First-principles data

Calculations on the recoil ejection of Hf from the surface of clean amorphous HfO2 after replacing O with 2 F at 0.8 nm⁻² (out-of-plane outward kick to Hf, surface bonds 5 Hf-O and 1 Hf-F, 1.08 Å below the highest atom, 1.19 nm² cell, T 0 K) with RPBE on r2SCAN geometries (remark: not checked against measurements; a learned potential made the glass) yield a frozen-atom removal energy (to take neutral Hf far away with every atom frozen) of 22.48 eV.